DFT results

Within PBEsol ΔSCF on r2SCAN geometries, F on O's site next to Sn on Hf's site in monoclinic HfO2 (P21/c) (charge +1, on the O site with 3 Hf at 2.04 to 2.14 Å, atom: Hf with 6 O at 2.03 to 2.23 Å and 1 F at 2.16 Å, 2.2 Å from the defect) (remark: such values missed their lab check, which had only other elements; the frozen core may make Hf's shifts 10 to 20% too large) is found to have a core-level Hf 4f binding-energy shift (relative to the perfect crystal) of 0.50 eV.
A Hf atom (bonded to 6 O at 2.01 to 2.40 Å; 2.3 Å from the defect's centre; 4.8 Å into the amorphous HfO2 from the interface) at an O vacancy (charge +2; 3.1 Å into the amorphous HfO2 from the interface) in a stack of a-HfO<sub>2</sub> on a-Al<sub>2</sub>O<sub>3</sub> was studied in HSE06 ΔSCF (remark: atoms' shifts narrowly missed their lab check; one small model of the interface; the frozen core made Hf's shifts 21% too large in test molecules), where its core-level Hf 4f binding-energy shift (relative to the same atom without the defect) equals 0.66 eV.
A Hf atom (bonded to 8 O at 2.06 to 2.31 Å; 5.6 Å into the amorphous HfO2 from the interface) in a stack of non-crystalline HfO<sub>2</sub> on top of a single WSe<sub>2</sub> monolayer was studied in PBEsol ΔSCF on HSE06+D3(BJ) geometries (remark: atoms' shifts narrowly missed their lab check; one small model of the interface; the frozen core made Hf's shifts 21% too large in test molecules), where its core-level Hf 4f binding-energy shift (relative to the mean line inside the amorphous HfO2) equals 0.38 eV, its initial-state part of the Hf 4f shift (relative to the mean line inside the amorphous HfO2) equals 0.45 eV and its final-state (screening) part of the Hf 4f shift (relative to the mean line inside the amorphous HfO2) equals -0.07 eV.
A Rh dopant on a Hf site in HfZrO<sub>4</sub> (HZO) (No. 7) (polar orthorhombic phase, Hf and Zr in alternate (001) planes, charge -1, atom: Hf with 7 O at 2.02 to 2.29 Å, 3.8 Å from the defect) was studied in PBEsol ΔSCF on r2SCAN geometries (remark: such values missed their lab check, which had only other elements; the frozen core may make Hf's shifts 10 to 20% too large), where its core-level Hf 4f binding-energy shift (relative to the perfect crystal) equals -0.35 eV.
A Hf atom (bonded to 7 O at 2.07 to 2.38 Å and 1 F at 2.61 Å; bonded to the added F; 3.4 Å into the amorphous HfO2 from the electrode's outer plane) at F on O's site (1.9 Å into the amorphous HfO2 from the electrode's outer plane) in a stack of amorphous HfO<sub>2</sub> layer between (001)-oriented TiN electrodes with an additional 5.2 oxygen atoms per square nanometre was studied in r2SCAN ΔSCF (remark: atoms' shifts narrowly missed their lab check; one small model of the interface; the stack has a lower, rebuilt form; a final state screened by an electron from the metal, up to 1 eV under the poorly screened one; the frozen core made Hf's shifts 21% too large in test molecules), where its core-level Hf 4f binding-energy shift (relative to the same atom without the defect) equals 0.08 eV.
Within HSE06 ΔSCF on r2SCAN geometries, a missing Si atom in hafnon (hafnium silicate) (charge -4, atom: Hf with 8 O at 2.05 to 2.32 Å, 2.8 Å from the defect) (remark: such values missed their lab check, which had only other elements; the frozen core may make Hf's shifts 10 to 20% too large) is found to have a core-level Hf 4f binding-energy shift (relative to the perfect crystal) of -1.75 eV.